ZnCu in R3̄m, at a (111) biaxial strain of +1.5% by DFT-PBEsol => a-axis lattice constant 4.182 Å, lattice parameter c 5.005 Å
Co3Pt2Pd2Ni in P-4m2 by DFT-PBEsol => DOS within ~0.4 eV of EF 1.264 states/eV per atom, spin polarisation in the vicinity of the Fermi level -57.59 %, maximum site-projected spin moment 1.897 μ_B
Ag₂Pt₃ in R3̄m, V_Pt (q = 0) center (next to 6 Ag and 6 Pt), 35 atoms/cell by optB88-vdW => DOS within ~0.4 eV of EF 0.836 states/eV per atom
RuNiCaGe₂ in I4̄m2 by r²SCAN+rVV10 => DOS within ~0.2 eV of EF 0.335 states/eV per atom